With PBEsol, we obtain for the (121) surface of La5Pd4S (Immm) an E_vac − EF of 2.98 eV.
Calculations on a Nd₃MoCr₂B₁₂(223̄) slab (C2/m) with r2SCAN yield an E_vac − EF of 3.66 eV.
Calculations on the (102) surface of Ba6SrBi3F8 (P4/mmm) with r2SCAN+rVV10 yield an E_vac − EF of 2.33 eV.
With PBEsol, we obtain for the (10-10) surface of C40 NbSi2 (P6222) an E_vac − EF of 3.98 eV. As measured, NbSi2 (P6222) has a work function of 4.2 eV.
With r2SCAN+rVV10, we obtain for an YGe₂Si(131) slab (Cmcm) an E_vac − EF of 4.04 eV.
With r2SCAN, we obtain for an IrSn(101̄2) slab (P6̄2m) an E_vac − EF of 4.71 eV.
With r2SCAN, we obtain for the (01-15) surface of HfTaCN (R-3m) an E_vac − EF of 3.50 eV.
Calculations on a Ti₅Sb₃(112̄2) slab (P6₃/mcm) with r2SCAN yield an E_vac − EF of 3.90 eV.